Calculated properties

We ran HSE06 on Nb adatom on a freestanding 2H-WSe₂ monolayer (remark: the same atoms are lower as another defect; such sites, shapes and spins missed their lab check) and found that its total magnetic moment (spin only) in charge state -1 is 0.0 Bohr magnetons, its shortest Nb–W interatomic distance at charge -1 is 2.39 angstrom and its QB(Nb) at q = -1 is 1.05 e.

When the reaction Cu(iPr-amd)* → Cu* + iPr-amd* on Al-terminated θ-CuAl2(001) precovered with 1.1 iPr-amd per nm² (1.83 nm² cell, iPr-amd: N,N'-diisopropylacetamidinate) is calculated with harmonic transition-state theory on RPBE//rev-vdW-DF2 (remark: the barrier may be too high, as the path starts above the reactants' lowest state; the saddle has no imaginary mode on a rigid slab; the surface itself rearranges; the layer rearranges into a higher form than its reference, and a lower one may exist; may be too fast, as any rise to the separated fragments isn't counted), the log10 of the rate constant of the forward reaction in s⁻¹ at 200 °C is 2.3, the log10 of the rate constant of the forward reaction in s⁻¹ at 300 °C is 4.3, the log10 of the rate constant of the forward reaction in s⁻¹ at 400 °C is 5.7 and the log10 γ (reaction probability per gas-phase collision with the surface, no blocking by the layer, 300 °C) is 0.0.

When a Cu atom occupying a Zn lattice site next to a Li atom occupying a Zn lattice site in zinc monoxide (charge -1, spin 1/2, about Cs symmetry, nucleus: Zn with 4 O at 1.95 to 1.98 Å, 3.25 Å from the atom with the most spin) is calculated with r²SCAN on HSE06 geometries (remark: the isotropic part lacks core polarization), the ⁶⁷Zn Fermi contact parameter a is 1.31 MHz and the ⁶⁷Zn anisotropic hyperfine constant b (A∥ = a + 2b) is 0.58 MHz.

When the recoil ejection of Br from the surface of pristine Cu(110) after an uptake of 1.4 Br atoms nm⁻² (topmost Br, bonded to 2 Cu atoms of the slab, initial velocity along the outward normal, 0.72 nm² supercell, T = 0 K) is calculated with PBEsol on r²SCAN geometries (remark: the same calculation in r2SCAN missed its lab check on differences between elements' cohesive energies), the neutral Br removal energy at frozen geometry is 3.54 eV.

When gaseous AlH3(NMe3) (name: trihydrido(trimethylamine)aluminium) is calculated with G0W0@ωB97X-D3(BJ)//ωB97X-D3(BJ) (remark: not checked against measurements), the vertical ionization energy from occupied level 2 (counted from the HOMO, degenerate levels as one) is 11.2 eV, the vertical ionization energy from occupied level 3 (counted from the HOMO, degenerate levels as one) is 13.5 eV, the vertical ionization energy from occupied level 4 (counted from the HOMO, degenerate levels as one) is 14.0 eV, the vertical ionization energy from occupied level 5 (counted from the HOMO, degenerate levels as one) is 14.3 eV, the vertical ionization energy from occupied level 6 (counted from the HOMO, degenerate levels as one) is 15.2 eV and the vertical ionization energy from occupied level 7 (counted from the HOMO, degenerate levels as one) is 17.1 eV.

When a freestanding nanowire (growth direction [101̄0], diameter 0.44 nm) of trigonal Pt₂Al₃ (#164) (modeled as a periodic Al₄Pt₃ cell of 7 atoms) is calculated with r2SCAN (remark: partly reconstructed from the ideal cut), the computed energy gap is 0.12 eV.

We ran HSE06 on r²SCAN geometries on an H atom (of a hydroxyl; nearest O at 1.003 and 1.65 Å; its O has Ga at 1.91 Å (which has 5 O), Ga at 2.07 Å (5 O), In at 2.31 Å (6 O)) at interstitial H (charge +1; as a hydroxyl; nearest metals Ga at 2.3 Å, Ga at 2.5 Å, Ga at 2.6 Å, In at 2.8 Å and In at 2.9 Å) in amorphous indium gallium oxide with an atomic In:Ga ratio of 1:2 (remark: such values missed their lab check, which had only other elements; a learned potential made the glass) and found that its ²H QCC (C_Q) is 0.182 MHz and its asymmetry parameter of the nuclear quadrupole interaction is 0.02.

When HCl adsorbed on Ru/Si-terminated CsCl-type RuSi(110) precovered with 7.2 Cl per nm² (0.97 nm² cell) is calculated with r²SCAN+rVV10//rev-vdW-DF2 (remark: the same calculation in rev-vdW-DF2 missed its lab check on clean surfaces; an adsorbed state may be short-lived), the surface binding energy of the adsorbate, Eb (negative if bound) is -0.45 eV.

We ran r2SCAN on an Ir atom occupying a Si lattice site in orthorhombic zirconium disilicide (#63) (most stable of the symmetry-inequivalent sites) and found that its partial charge on iridium from Bader analysis is -1.38 e, its μ(Ir) is 0 Bohr magnetons, its trace of the relaxation volume tensor is 1.3 Å3, its minimum Ir-Si distance is 2.50 angstrom and its minimum Ir-Zr distance is 2.85 angstrom.

We ran ωB97X-D3(BJ) on the gas-phase abstraction Ru(PhEt)(chd) + F → Ru(cyclo[C(CH2CH2)CHCHCHCHCH])(chd) + HF (PhEt: ethylbenzene, chd: 1,3-cyclohexadiene) and found that its ΔS‡(298 K, 1 bar) relative to separated reactants on the doublet surface is -137.2 J/(mol K) and its zero-point energy correction to the activation enthalpy from separated reactants (doublet pathway) is -10.6 kJ/mol.

We ran RPBE on r²SCAN geometries on Geᵢ diffusion in hexagonal tantalum diboride (#191) (remark: not checked against measurements) and found that its activation energy for migration within the (001) plane is 2.77 eV, its upper bound on the 3D migration barrier is 3.74 eV, its highest saddle-point energy along the Ge diffusion path relative to bulk Ge is 12.26 eV, its E_int − E_min, with E_int for the true interstitial and E_min for the lowest-energy form, on a host site is 3.24 eV and its migration barrier for purely interstitial diffusion, without occupying a host lattice site is 0.40 eV.

When a Sr atom occupying a Hf lattice site next to an interstitial H atom in o-hafnium dioxide (#29) (minimum-energy configuration at every charge state) is calculated with r2SCAN (remark: not checked against measurements), the min eig(Pij), elastic dipole tensor, q = -1, EF − E_VBM = 0 (positive for expansion) is 15.5 eV, the P2 (principal elastic dipole components ordered P1 ≤ P2 ≤ P3, positive = expansive), q = -1, EF = E_VBM is 21.8 eV and the most positive principal value of the elastic dipole tensor for charge state -1, Fermi level pinned at the VBM (positive for an expansive defect) is 26.2 eV.